Simulation summary

At the DFT-r2SCAN level, La3CuO2S3 [Pnma] shows a mean electron mass of 1.30 m_e.
According to r2SCAN+rVV10, (NH3)2·H2O [P2_1/c] has a mean electron mass of 0.51 m_e.
According to r2SCAN+rVV10, Zn3AsI2Cl [Pm] has a mean electron mass of 0.23 m_e.
At the DFT-r2SCAN level, ZnBeGe2N4 [I-4] shows a mean electron mass of 0.27 m_e.
At the r2SCAN+rVV10 level, NaBaYBr6 [P-31c] shows a mean electron mass of 3.60 m_e.
According to DFT-r2SCAN, Mg2TiGeN4 [Pmn2_1] has a mean electron mass of 1.40 m_e.
According to r2SCAN+rVV10, BiB4O6(OH)3 [P-1] has a mean electron mass of 1.60 m_e.
At the r2SCAN+rVV10 level, CsRb2CuO2 [I4/mmm] shows a mean electron mass of 0.50 m_e.
According to r2SCAN+rVV10, BaAu2Br8 [I422] has a mean electron mass of 0.64 m_e.
At the r2SCAN+rVV10 level, CsCeSeS [P-6m2] shows a mean electron mass of 1.30 m_e.
At the r2SCAN+rVV10 level, HgInAlSe4 [I-4] shows a mean electron mass of 0.16 m_e.
According to r2SCAN+rVV10, CdC12N2H10Br2 [P-1] has a mean electron mass of 5.90 m_e.
At the DFT-r2SCAN level, AcGeRuO6 [P-31c] shows a mean electron mass of 4.00 m_e.
According to DFT-r2SCAN, BiMgGa2O6 [C2/c] has a mean electron mass of 1.30 m_e.
According to r2SCAN+rVV10, Na3BaSr2BiAs2 [Amm2] has a mean electron mass of 0.19 m_e.
According to DFT-r2SCAN, Ra3Yb4O9 [R32] has a mean electron mass of 49.00 m_e.
At the r2SCAN+rVV10 level, CaCO3·H2O [P3_1] shows a mean electron mass of 0.92 m_e.
According to r2SCAN+rVV10, C7H7ClN2O3 [C2/c] has a mean electron mass of 6.90 m_e.
At the r2SCAN+rVV10 level, RbKNbBr6 [P-31c] shows a mean electron mass of 8.30 m_e.
According to r2SCAN+rVV10, Ba2HfS4 [I4/mmm] has a mean electron mass of 0.28 m_e.
At the r2SCAN+rVV10 level, C17H13ClO6 [P-1] shows a mean electron mass of 5.90 m_e.
According to r2SCAN+rVV10, RbCuRhCl6 [C2] has a mean electron mass of 19.00 m_e.
According to DFT-r2SCAN, AgCu2TeO6 [C2/c] has a mean electron mass of 4.20 m_e.
At the DFT-r2SCAN level, LiSbS2 [R-3] shows a mean electron mass of 0.92 m_e.